Computed values

compound, symmetry, case, functional, volume [Å³/atom]
ZrAg5Sn2, Pmm2, (100) in-plane biaxial strain of -2%, DFT-PBEsol, 18
Si5C3Ge2, Imm2, -, PET-OMat-S (machine-learned potential), 14
Li2MnTa3O8, R3m, +2% axial strain in the [0001] direction, DFT-PBEsol, 11
NbCoCu, Imma, (001) in-plane biaxial strain of +1.6%, DFT-PBEsol, 13